Computed values

[HSE06 on r2SCAN geometries] amorphous InGaZnO_x (In/Ga/Zn molar ratio 4/2/3), O atom (bonded to 2 In and 1 Zn at 1.87 to 2.13 Å), quenched, defect-free, sample ID 5 (remark: such values missed their lab check; a learned potential made the glass): quadrupole coupling C_Q of ¹⁷O = 4.36 MHz
[CCSD(T)//ωB97X-D3(BJ)] gas-phase dissociation GaMe(NMe2) → GaMe + NMe2 (remark: not checked against measurements): bond dissociation energy at 0 K = 1.62 eV
[RPBE//rev-vdW-DF2] CH3CH(CH3)NCCHNC(CH3)CH3* → CH3CH(CH3)NCCHN* + CH3CCH3* on Co/Si-terminated CoSi(100) (remark: not checked against measurements): reaction energy (each species adsorbed separately) = 0.09 eV
[DFT-r2SCAN] ZB indium phosphide, point defect V_{In}, M_tot = 1 μ_B at q = -2, M_tot = 0 μ_B at q = -3 (remark: such energies were too low in their lab check): vertical photoionization energy (hole release from charge -2) = 1.02 eV
[HSE06 on r2SCAN geometries] amorphous oxide of Ga and Zn in the atomic ratio 1:1, O atom (bonded to 1 Ga and 2 Zn; 3.49 Å from the defect) at interstitial H (charge +1; as a hydroxyl; nearest metals Zn at 2.3 Å, Zn at 2.4 Å, Zn at 2.5 Å, Zn at 2.8 Å and Zn at 3.2 Å) (remark: such values missed their lab check; a learned potential made the glass): quadrupole coupling C_Q of ¹⁷O = -4.55 MHz
[optB88-vdW//r2SCAN+rVV10] methylated amorphous SiO2 as a model for SiOCH, with 2.8 Si–CH3 nm⁻² and 1.4 OH nm⁻², reaction O-H* + MoO2Cl2 → O-MoO2Cl* + HCl at a full inhibitor layer of (dimethylamino)trimethylsilane (bound by SiMe3(NMe2) + H* → SiC3H9* + C2H7N; 0.7 per nm²), 1.45 nm² supercell (remark: not checked against measurements; one patch of a glass that a learned potential made; the slab may have a lower form): transition-state energy (relative to the separated reactants) = 0.50 eV, activation barrier (from the adsorbed state) = 1.12 eV, reaction energy (from the separated reactants to the adsorbed products) = -0.09 eV, reaction energy (from the separated reactants to the separated products) = 0.21 eV
[RPBE at r2SCAN's lattice] diamond cubic silicon, Pt_{Si}–B_{Si}, charge 0, Cs but nearly C3v symmetry, local vibrational mode: the 2nd highest of 2: harmonic wavenumber (64-site cell, one k-point) = 580 cm-1
[r2SCAN on r2SCAN+rVV10 geometries] non-crystalline SiO2 with 1 mol of OH per 6 mol of Si (simulation cell Si36O75H6), reaction Si-O + HCl → Si-Cl + H-O of one molecule with one Si-O bond, a single typical 1.64 Å bond between the attacked Si (bound to 4 O) and the leaving O (bound to 2 Si, bond angle 132°) (remark: the same calculation in r2SCAN+rVV10 missed its lab check on reaction energies; the glass is a bond-switching model; includes a lasting rearrangement of the glass): reaction energy (from the free gas and the empty glass, negative if favourable) = 0.81 eV